First-principles data

formula & system & method & remark & thermodynamic threshold (T = 0 K) [eV] \\
\hline
gas-phase dissociative ionization e⁻ + SiBr(NMe2) → SiBr + NMe2⁺ + 2 e⁻ & - & ωB97M-V//ωB97X-D3(BJ) & not checked against measurements; a ground state's spin is unsure; the ion is taken intact, though it has a lower isomer & 12.85 \\
the gas-phase dissociative electron attachment e⁻ + VOF2 → VF2 + O⁻ & - & ωB97M-V//ωB97X-D3(BJ) & not checked against measurements; unsure, as CCSD(T) disagrees & 4.09 \\
gas-phase electron-impact dissociative ionization e + MoO(OH)2 → MoO(OH)⁺ + OH + 2e & - & CCSD(T)//ωB97X-D3(BJ) & not checked against measurements; some of this molecule's thresholds have a large triples correction; a ground state's spin is unsure & 12.36 \\
dipolar dissociation (DD) channel e⁻ + Ti(SH)4 → [SH]⁻ + [Ti(SH)3]⁺ + e⁻ (gas phase) & - & B2GP-PLYP-D3(BJ)//ωB97X-D3(BJ) & not checked against measurements & 8.62 \\
the gas-phase ion-pair formation e⁻ + MoCl2Br → MoCl2⁺ + Br⁻ + e⁻ & - & PBE0-D3(BJ)//ωB97X-D3(BJ) & not checked against measurements & 8.73 \\
the gas-phase dissociative electron attachment e⁻ + MoPhCl5 → MoPhCl4 + Cl⁻ & - & ωB97M-V//ωB97X-D3(BJ) & not checked against measurements & -2.65 \\
gas-phase ion-pair formation e⁻ + SH(NEtMe) → SH⁻ + NEtMe⁺ (rearranged) + e⁻ & - & PBE0-D3(BJ)//ωB97X-D3(BJ) & not checked against measurements & 5.50 \\
gas-phase dissociative ionization e⁻ + GaCl2(NMe3) → GaCl2 + NMe3⁺ + 2 e⁻ & - & ωB97M-V//ωB97X-D3(BJ) & not checked against measurements & 8.93 \\
the gas-phase dissociative ionization e⁻ + ZnEt(NHMe) → Zn(NHMe)⁺ + C2H5 + 2 e⁻ & - & B2GP-PLYP-D3(BJ)//ωB97X-D3(BJ) & not checked against measurements; a ground state's spin is unsure & 10.54 \\
dissociative ionization of gaseous MoI by electron impact to form Mo⁺ + I + 2 e⁻ & - & ωB97M-V//ωB97X-D3(BJ) & not checked against measurements; includes a large, rough spin-orbit shift & 9.49 \\
gas-phase ion-pair formation e⁻ + Et2O → CH3CH2OCH2CH2⁺ (rearranged) + H⁻ + e⁻ & parent molecule: diethyl ether & B2GP-PLYP-D3(BJ)//ωB97X-D3(BJ) & not checked against measurements & 9.50 \\
gas-phase ion-pair formation e⁻ + Ta(NtBu)(NH2)3 → Ta(NtBu)(NH2)2⁺ + NH2⁻ + e⁻ & - & r²SCAN-D4//ωB97X-D3(BJ) & not checked against measurements & 9.98 \\
gas-phase DEA channel V(SH)4 + e⁻ → V(SH)3⁻ + SH & - & PBE0-D3(BJ)//ωB97X-D3(BJ) & not checked against measurements & 0.17 \\
the gas-phase dissociative ionization e⁻ + MnOCl → MnCl + O⁺ + 2 e⁻ & - & ωB97M-V//ωB97X-D3(BJ) & not checked against measurements; unsure, as CCSD(T) disagrees; spin-contaminated & 17.83 \\
the gas-phase dissociative ionization e⁻ + SnCl2(NMe2) → SnCl2 + NMe2⁺ + 2 e⁻ & - & r²SCAN-D4//ωB97X-D3(BJ) & not checked against measurements; a ground state's spin is unsure; the ion is taken intact, though it has a lower isomer & 9.70 \\
the gas-phase dissociative electron attachment e⁻ + Mg(NH2)2 → Mg(NH2) + NH2⁻ & - & ωB97M-V//ωB97X-D3(BJ) & not checked against measurements & 3.01 \\
electron-impact ion-pair formation from gas-phase SiCl3(OSiH3) yielding SiCl3⁻ and rearranged SiH3O⁺ & - & r²SCAN-D4//ωB97X-D3(BJ) & not checked against measurements & 9.13 \\
the gas-phase dissociative ionization e⁻ + Sb(vinyl)2 → Sb(vinyl)⁺ + C2H3 + 2 e⁻ & - & B2GP-PLYP-D3(BJ)//ωB97X-D3(BJ) & not checked against measurements & 10.45 \\
the gas-phase dissociative electron attachment e⁻ + NHBr → NBr + H⁻ & - & PBE0-D3(BJ)//ωB97X-D3(BJ) & not checked against measurements & 2.76 \\
gas-phase ion-pair formation e⁻ + SiF4(NHMe2) → SiF4⁻ + HNMe2⁺ + e⁻ & - & PBE0-D3(BJ)//ωB97X-D3(BJ) & not checked against measurements & 8.80 \\
gas-phase dissociative electron attachment e⁻ + Si(CH2Ph)Cl3 → Si(CH2Ph)Cl2⁻ + Cl & - & B2GP-PLYP-D3(BJ)//ωB97X-D3(BJ) & not checked against measurements & 2.36 \\
gas-phase dissociative ionization e⁻ + Si(OEt)4 → Si(OEt)3⁺ + OEt + 2 e⁻ & - & B2GP-PLYP-D3(BJ)//ωB97X-D3(BJ) & not checked against measurements; a structure keeps a stray imaginary mode & 11.03 \\
the gas-phase dissociative electron attachment e⁻ + GaMe(OH)2 → GaMe(OH)⁻ + OH & - & r²SCAN-D4//ωB97X-D3(BJ) & not checked against measurements & 3.08 \\
the gas-phase dissociative ionization e⁻ + RuBr(CO)3 → Ru(CO)3⁺ + Br + 2 e⁻ & - & CCSD(T)//ωB97X-D3(BJ) & not checked against measurements & 10.49 \\